How well do first-principles methods describe Cs2NpO2Cl4 (C2/m)?

### Formation energy
| source | value | notes |
|---|---|---|
| r2SCAN+rVV10 | -2.489 eV/atom | calculated |
| r2SCAN+U | -2.374 eV/atom | calculated |
| expt. | -2056.1 kJ/mol, or -2.3678 eV/atom | formation enthalpy, 298.15 K |